Calculated properties

| Formula | Symmetry | Case | Theory | Remark | Result |
|---|---|---|---|---|---|
| low-density amorphous structure of InGaZnO4 at 5.53 grams per cubic centimetre | - | In atom (bonded to 6 O at 2.08 to 2.35 Å), defect-free, quenched sample 3 | LAK on r2SCAN geometries | such values missed their lab check, which had only other elements; a learned potential made the glass; the sign means little, as η is near 1 | ¹¹⁵In nuclear quadrupole coupling constant (C_Q) -128 MHz |
| amorphous Hf2Si2O5N2 network | - | reaction Si-N + H2O → Si-OH + H-N of one molecule with one Si-N bond, at one 1.69 Å bond picked as typical, with the attacked Si bonded to 3 O and 1 N, and the leaving N to 2 Si and 1 Hf at angles of 121° and 139° to the bond | r2SCAN+rVV10 | barely checked against measurements; a learned potential made the glass; other bonds change too; probably about 0.2 eV too low, to judge by coupled cluster on molecules; the search is unsure in glasses with a metal; includes the molecule's move from another atom, where it may react more easily; the attacked bond doesn't fully break | activation barrier ΔE‡ referenced to the molecule's most stable precursor state at the bond 2.36 eV |
| clean CoSi2(111) with the surface stacking sequence Si/Co/Si | - | Al atom (bonded to 3 C, and to Si and Co of the surface) of intact adsorbed AlMe3, coverage 0.91 per nm² | RPBE ΔSCF on r2SCAN+rVV10 geometries | not checked against measurements; at best metastable, as a reacted form is lower | core-level Al 2p3/2 binding-energy shift (relative to Al bonded to 3 C in gaseous AlMe3, after adding the adsorbate-free surface's work function) -1.65 eV |
| amorphous In-Ga-Zn oxide (In:Ga:Zn = 2:1:1) | - | In atom (bonded to 6 O; 2.69 Å from the defect) at interstitial H (charge -1; as a hydroxyl; nearest metals In at 2.5 Å, In at 2.7 Å, Zn at 2.8 Å, Zn at 2.8 Å and In at 2.9 Å) | r2SCAN meta-GGA | such values missed their lab check, which had only other elements; a learned potential made the glass; the structure isn't a minimum in HSE06; metals trap two of the electrons, and in HSE06 such forms are almost never as stable as charge +1; includes a lasting rearrangement of the glass | ¹¹⁵In nuclear quadrupole coupling constant (C_Q) 154 MHz; asymmetry ηQ of the quadrupole coupling tensor 0.85 |
| Al-doped, O-deficient Pca2_1 Hf0.5Zr0.5O2 with Al on 6.25% of cation sites and O vacancies on 1.56% (charge-compensating) plus 3.12% (uncompensated) of the O sites | - | stress-free, one quasi-random Hf15Zr15Al2O61 cell, lowest unconstrained path found for polarization reversal in 32 formula units | r2SCAN+rVV10 | the saddle is unconfirmed | V/N_cation at the transition state 32.80 Å³; computed band gap (at the transition state) 1.35 eV |
| zinc-blende GaAs | F-43m | As on Ga's site, in its lowest form at each charge | r2SCAN meta-GGA | - | E(+1/+2) - E_VBM 0.18 eV; pressure derivative of the (+2/+1) level position above the valence-band maximum 8 meV/GPa; pressure coefficient of the energy separation from the (+2/+1) level up to the CBM 103 meV/GPa |
| gas-phase reaction BaI2⁻ → BaI⁻ + I | - | - | ωB97M-V//ωB97X-D3(BJ) | not checked against measurements | 0 K dissociation energy 3.78 eV |
| gas-phase dissociative ionization e⁻ + PMe2Ph → PMePh⁺ + CH3 + 2 e⁻ | - | - | ωB97M-V//ωB97X-D3(BJ) | not checked against measurements | thermochemical onset at 0 K 10.11 eV |